compound; system; theory; remark; core-level N 1s binding energy (from the vacuum level of the adsorbate-free surface, calibrated to one measured line) [eV]; core-level N 1s binding-energy shift (relative to the substrate's own line) [eV]; initial-state part of the N 1s shift (relative to the substrate's own line) [eV]; final-state (screening) part of the N 1s shift (relative to the substrate's own line) [eV]
bare β-Si3N4(0001); N atom (bonded to 2 C and Zr) of intact adsorbed Zr(NEtMe)4, coverage 0.67 per nm²; r²SCAN ΔSCF on r²SCAN+rVV10 geometries; "its lab check passed, but had no case like this; the surface is metastable, as it has a lower form; partly dissociated, with a bond stretched by over 18%"; 403.31; 0.67; 0.73; -0.06